Calculated properties

| formula | symmetry | case | method | calculated VBM–CBM gap [eV] |
|---|---|---|---|---|
| MoRh8 | I4/mmm | -2% biaxial strain in the (001) plane | AM05 | 0.0 |